Computed values

r²SCAN + SOC predicts that electrons in Ag₄SnP₁₀ [R3m, No. 160] (remark: The undoped crystal's own electrons and holes change the coefficient by 10 μV/K or more up to 10¹⁹ per cm³ at 300 K, up to 10²⁰ at 600 K and up to 10²⁰ at 900 K, and the second set's often at heavier doping and lower temperature too. Those values, of which some even have their sign reversed, hang on the overlap, and on giving electrons and holes the same relaxation time. r2SCAN can close a real gap. HSE06 gives these bands no gap) has a thermoelectric power (TEP) at 600 K with doping of 1e+18 per cubic centimetre of -1 μV/K, a thermoelectric power (TEP) at 600 K with doping of 1e+19 per cubic centimetre of -5 μV/K, a thermoelectric power (TEP) at 600 K with doping of 1e+20 per cubic centimetre of -43 μV/K and a thermoelectric power (TEP) at 600 K with doping of 1e+21 per cubic centimetre of -47 μV/K. HSE06 + SOC predicts that holes in alpha-cristobalite gallium orthophosphate (remark: The holes are so heavy that they may hop rather than move in bands, which the calculation assumes) has a thermoelectric power (TEP) at 600 K with doping of 1e+18 per cubic centimetre of 841 μV/K, a thermoelectric power (TEP) at 600 K with doping of 1e+19 per cubic centimetre of 642 μV/K, a thermoelectric power (TEP) at 600 K with doping of 1e+20 per cubic centimetre of 444 μV/K and a thermoelectric power (TEP) at 600 K with doping of 1e+21 per cubic centimetre of 246 μV/K. r²SCAN + SOC predicts that holes in Ba2Ca2Sb2O [I4/mmm] (remark: The undoped crystal's own electrons and holes change the coefficient by 10 μV/K or more up to 10¹⁸ per cm³ at 600 K and up to 10¹⁹ at 900 K, and the second set's often at heavier doping and lower temperature too. Those values hang on the gap, and on giving electrons and holes the same relaxation time. r2SCAN usually makes a gap too narrow. HSE06 gives these bands a gap of 0.72 eV) has a thermoelectric power (TEP) at 600 K with doping of 1e+18 per cubic centimetre of 445 μV/K, a thermoelectric power (TEP) at 600 K with doping of 1e+19 per cubic centimetre of 267 μV/K, a thermoelectric power (TEP) at 600 K with doping of 1e+20 per cubic centimetre of 104 μV/K and a thermoelectric power (TEP) at 600 K with doping of 1e+21 per cubic centimetre of 47 μV/K. r²SCAN + SOC predicts that holes in Al(SO₄)(OH) [C2/c, No. 15] has a thermoelectric power (TEP) at 600 K with doping of 1e+18 per cubic centimetre of 783 μV/K, a thermoelectric power (TEP) at 600 K with doping of 1e+19 per cubic centimetre of 585 μV/K, a thermoelectric power (TEP) at 600 K with doping of 1e+20 per cubic centimetre of 387 μV/K and a thermoelectric power (TEP) at 600 K with doping of 1e+21 per cubic centimetre of 190 μV/K. HSE06 + SOC gives electrons in strontium selenogallate (SrGa₂Se₄) [Cccm, No. 66] a thermoelectric power (TEP) at 600 K with doping of 1e+18 per cubic centimetre of -458 μV/K, a thermoelectric power (TEP) at 600 K with doping of 1e+19 per cubic centimetre of -266 μV/K, a thermoelectric power (TEP) at 600 K with doping of 1e+20 per cubic centimetre of -123 μV/K and a thermoelectric power (TEP) at 600 K with doping of 1e+21 per cubic centimetre of -46 μV/K. r²SCAN + SOC gives holes in ThCr2B6 [Immm] (remark: The undoped crystal's own electrons and holes change the coefficient by 10 μV/K or more up to 10²¹ per cm³ at 300 K, up to 10²¹ at 600 K and up to 10²¹ at 900 K, and the second set's often at heavier doping and lower temperature too. Those values hang on the overlap, and on giving electrons and holes the same relaxation time. r2SCAN can close a real gap) a thermoelectric power (TEP) at 600 K with doping of 1e+18 per cubic centimetre of 15 μV/K, a thermoelectric power (TEP) at 600 K with doping of 1e+19 per cubic centimetre of 15 μV/K, a thermoelectric power (TEP) at 600 K with doping of 1e+20 per cubic centimetre of 15 μV/K and a thermoelectric power (TEP) at 600 K with doping of 1e+21 per cubic centimetre of 16 μV/K. r²SCAN + SOC gives electrons in Cu2SiS3 [Cmc21] a thermoelectric power (TEP) at 600 K with doping of 1e+18 per cubic centimetre of -646 μV/K, a thermoelectric power (TEP) at 600 K with doping of 1e+19 per cubic centimetre of -448 μV/K, a thermoelectric power (TEP) at 600 K with doping of 1e+20 per cubic centimetre of -256 μV/K and a thermoelectric power (TEP) at 600 K with doping of 1e+21 per cubic centimetre of -98 μV/K. HSE06 + SOC gives holes in BiRe₂O₆ [C2/c, No. 15] a thermoelectric power (TEP) at 600 K with doping of 1e+18 per cubic centimetre of -13 μV/K, a thermoelectric power (TEP) at 600 K with doping of 1e+19 per cubic centimetre of -13 μV/K, a thermoelectric power (TEP) at 600 K with doping of 1e+20 per cubic centimetre of -14 μV/K and a thermoelectric power (TEP) at 600 K with doping of 1e+21 per cubic centimetre of -16 μV/K. r²SCAN+U + SOC predicts that electrons in CaNiF₆ [R3̄, No. 148] (remark: The electrons are so heavy that they may hop rather than move in bands, which the calculation assumes) has a thermoelectric power (TEP) at 600 K with doping of 1e+18 per cubic centimetre of -876 μV/K, a thermoelectric power (TEP) at 600 K with doping of 1e+19 per cubic centimetre of -677 μV/K, a thermoelectric power (TEP) at 600 K with doping of 1e+20 per cubic centimetre of -479 μV/K and a thermoelectric power (TEP) at 600 K with doping of 1e+21 per cubic centimetre of -280 μV/K. r²SCAN + SOC predicts that holes in CaB4O7 [Pmn21] has a thermoelectric power (TEP) at 600 K with doping of 1e+18 per cubic centimetre of 800 μV/K, a thermoelectric power (TEP) at 600 K with doping of 1e+19 per cubic centimetre of 601 μV/K, a thermoelectric power (TEP) at 600 K with doping of 1e+20 per cubic centimetre of 403 μV/K and a thermoelectric power (TEP) at 600 K with doping of 1e+21 per cubic centimetre of 206 μV/K. HSE06 + SOC gives holes in zinc germanium nitride (ZnGeN₂) [P2₁/c, No. 14] a thermoelectric power (TEP) at 600 K with doping of 1e+18 per cubic centimetre of 707 μV/K, a thermoelectric power (TEP) at 600 K with doping of 1e+19 per cubic centimetre of 509 μV/K, a thermoelectric power (TEP) at 600 K with doping of 1e+20 per cubic centimetre of 313 μV/K and a thermoelectric power (TEP) at 600 K with doping of 1e+21 per cubic centimetre of 138 μV/K. HSE06 + SOC predicts that electrons in Na₂ZnGe [Cmcm, No. 63] has a thermoelectric power (TEP) at 600 K with doping of 1e+18 per cubic centimetre of -37 μV/K, a thermoelectric power (TEP) at 600 K with doping of 1e+19 per cubic centimetre of -48 μV/K, a thermoelectric power (TEP) at 600 K with doping of 1e+20 per cubic centimetre of -114 μV/K and a thermoelectric power (TEP) at 600 K with doping of 1e+21 per cubic centimetre of -62 μV/K. HSE06 + SOC gives electrons in strontium hypophosphite (Sr(H₂PO₂)₂) [C2/c, No. 15] a thermoelectric power (TEP) at 600 K with doping of 1e+18 per cubic centimetre of -723 μV/K, a thermoelectric power (TEP) at 600 K with doping of 1e+19 per cubic centimetre of -525 μV/K, a thermoelectric power (TEP) at 600 K with doping of 1e+20 per cubic centimetre of -329 μV/K and a thermoelectric power (TEP) at 600 K with doping of 1e+21 per cubic centimetre of -148 μV/K. HSE06 + SOC predicts that holes in YAl₇N₈ [Cm, No. 8] (remark: The holes are so heavy that they may hop rather than move in bands, which the calculation assumes) has a thermoelectric power (TEP) at 600 K with doping of 1e+18 per cubic centimetre of 788 μV/K, a thermoelectric power (TEP) at 600 K with doping of 1e+19 per cubic centimetre of 590 μV/K, a thermoelectric power (TEP) at 600 K with doping of 1e+20 per cubic centimetre of 391 μV/K and a thermoelectric power (TEP) at 600 K with doping of 1e+21 per cubic centimetre of 194 μV/K. r²SCAN + SOC gives electrons in Ca₅Mo₂N₇ [P1̄, No. 2] a thermoelectric power (TEP) at 600 K with doping of 1e+18 per cubic centimetre of -703 μV/K, a thermoelectric power (TEP) at 600 K with doping of 1e+19 per cubic centimetre of -505 μV/K, a thermoelectric power (TEP) at 600 K with doping of 1e+20 per cubic centimetre of -308 μV/K and a thermoelectric power (TEP) at 600 K with doping of 1e+21 per cubic centimetre of -122 μV/K. HSE06 + SOC predicts that electrons in Mg3Sn2O7 [Cmc21] has a thermoelectric power (TEP) at 600 K with doping of 1e+18 per cubic centimetre of -438 μV/K, a thermoelectric power (TEP) at 600 K with doping of 1e+19 per cubic centimetre of -246 μV/K and a thermoelectric power (TEP) at 600 K with doping of 1e+20 per cubic centimetre of -89 μV/K.